Simulation summary

When a Zn atom (bonded to 4 O; 3.55 Å from the defect) at interstitial H (charge -1; as a hydroxyl; nearest metals Zn at 2.4 Å, Ga at 2.6 Å, Zn at 2.6 Å, Ga at 2.6 Å and Zn at 3.0 Å) in amorphous Ga-Zn-O with Ga:Zn = 1:2 is calculated with HSE06 on r2SCAN geometries (remark: such values missed their lab check; a learned potential made the glass; metals trap two of the electrons, and in HSE06 such forms are almost never as stable as charge +1; the sign means little, as η is near 1), the ⁶⁷Zn quadrupolar coupling constant C_Q is -22.9 MHz.
When a Zn atom (bonded to 4 O at 1.90 to 2.03 Å) (the lower in coupling of 2 such) in amorphous Ga-Zn-O with Ga:Zn = 1:5 (melt-quench model no. 4, without defects) is calculated with DFT-r2SCAN (remark: such values missed their lab check; a learned potential made the glass; the sign means little, as η is near 1), the ⁶⁷Zn quadrupolar coupling constant C_Q is -21.9 MHz and the EFG asymmetry parameter η is 0.91.
When a Zn atom (neighbours O at 1.97, 1.98 and 2.00 Å; H at 1.61 Å; nearest metal Zn at 2.82 Å; 1.61 Å from the defect) at an O vacancy holding one H (charge +1; as H on metal; the missing O was bonded to 1 In and 3 Zn; nearest metals Zn at 1.7 Å, Zn at 2.2 Å, In at 2.2 Å, Zn at 2.5 Å and Zn at 3.2 Å) in amorphous In-Zn-O with In:Zn = 1:3 is calculated with HSE06 on r2SCAN geometries (remark: such values missed their lab check; a learned potential made the glass), the ⁶⁷Zn quadrupolar coupling constant C_Q is 21.0 MHz and the EFG asymmetry parameter η is 0.55.
When a Zn atom (bonded to 5 O; 2.62 Å from the defect) at interstitial H (charge +1; as a hydroxyl; nearest metals Zn at 2.5 Å, In at 2.6 Å, Zn at 2.6 Å, Zn at 2.6 Å and In at 3.0 Å) in amorphous In-Zn-O with In:Zn = 1:2 is calculated with DFT-r2SCAN (remark: such values missed their lab check; a learned potential made the glass; includes a lasting rearrangement of the glass), the ⁶⁷Zn quadrupolar coupling constant C_Q is 16.3 MHz and the EFG asymmetry parameter η is 0.15.